Simulation summary

According to r²SCAN, Ca3Fe4Ge4 (I-43m) has a D_calc of 5.04 g/cm³.
According to r²SCAN+U, tetragonal F6FeLi (P42nm, #102) (remark: elastically unstable) has a D_calc of 3.20 g/cm³.
According to r²SCAN, tetragonal O5SeSr2 (I4mm, #107) has a D_calc of 4.67 g/cm³.